Simulation summary

We ran r2SCAN+rVV10 on the reaction Al-O + HF → Al-F + H-O of one molecule with one Al-O bond in amorphous Al2SiO5 (at one 1.75 Å bond picked as typical, with the attacked Al bonded to 4 O, and the leaving O to 3 Al at angles of 93° and 146° to the bond, with the molecule beside it, before it reacts) (remark: a learned potential made the glass) and found that its Bader charge on the attacked Al atom is 2.50 e, its q_Bader(leaving O) is -1.65 e, its Bader charge of the molecule-derived F is -0.83 e and its Bader charge on the transferred H atom is 0.74 e.
When the reaction Al-O + NH3 → Al-NH2 + H-O of one molecule with one Al-O bond in Al₂O₃ in non-crystalline form (bare site, one typical 1.77 Å bond, target Al with 4 O neighbors, leaving O with 3 Al neighbors, angles to the bond 115° and 118°) is calculated with r2SCAN+rVV10 (remark: a learned potential made the glass), the Bader charge on the attacked Al atom is 2.49 e and the q_Bader(leaving O) is -1.66 e.
When the reaction Al-O + H2O → Al-OH + H-O of one molecule with one Al-O bond in Zr₂Al₂O₇ in non-crystalline form (at one 1.79 Å bond picked for a low product, with the attacked Al bonded to 4 O, and the leaving O to 2 Al and 1 Zr at angles of 112° and 135° to the bond, before the molecule comes) is calculated with r2SCAN+rVV10 (remark: a learned potential made the glass), the Bader charge on the attacked Al atom is 2.48 e and the q_Bader(leaving O) is -1.62 e.
We ran r2SCAN+rVV10 on the reaction Al-O + HF → Al-F + H-O of one molecule with one Al-O bond in HfAl₂O₅ in non-crystalline form (in the product state for one representative 1.74 Å Al–O bond, attacked Al initially coordinated by 4 O, leaving O by 3 Al at 111° and 133° to that bond) (remark: a learned potential made the glass; other bonds change too; the molecule splits at another bond first; the attacked bond doesn't fully break) and found that its Bader charge on the attacked Al atom is 2.51 e, its q_Bader(leaving O) is -1.53 e, its Bader charge of the molecule-derived F is -0.89 e and its Bader charge on the transferred H atom is 0.65 e.